Calculated properties

Task: estimate the SCAN+rVV10 result for LaAuAl5 (P4/mmm).
Answer: volume 19.7 Å³ per atom

Task: estimate the SevenNet-l3i5 (machine-learned potential) result for Cd3Be2SSe4 (R3m).
Answer: volume 24.0 Å³ per atom

Q: What does r²SCAN+rVV10 give for monoclinic Cu$_2$CdSnSSe$_3$ (Cm) (uniaxial [010] strain of +2%)?
A: The volume is 23.5 Å³ per atom.

Task: estimate the r²SCAN result for triclinic Zr$_4$W (P$\bar{1}$).
Answer: volume 21.6 Å³ per atom

Task: estimate the GGA-PBEsol result for triclinic SiGeN$_2$O (P1).
Answer: volume 12.3 Å³ per atom

Q: What does r²SCAN give for tetragonal Li$_2$PbGeS$_4$ (I$\bar{4}$2m) (uniaxial [001] strain of -1.2%)?
A: The volume is 20.8 Å³ per atom.

Q: What does GGA-PBEsol give for rhombohedral Er$_2$SbSe (R$\bar{3}$m)?
A: The volume is 26.6 Å³ per atom.

Task: estimate the EAM (force field) result for Co2PdPt5 (I4/mmm).
Answer: volume 13.9 Å³ per atom

Q: What does LDA give for monoclinic ordered SnS$_{0.5}$Te$_{0.5}$Se (Cm)?
A: The volume is 31.9 Å³ per atom.

Q: What does PBEsol+D3(BJ) give for tetragonal SrAl$_3$Si (I4mm)?
A: The volume is 20.0 Å³ per atom.

Task: estimate the Tersoff (force field) result for Ge3Si5 (R3m) (+0.8% uniaxial strain along [0001]).
Answer: volume 21.1 Å³ per atom

Task: estimate the r²SCAN result for orthorhombic AgSn$_4$ (Ccce).
Answer: volume 25.8 Å³ per atom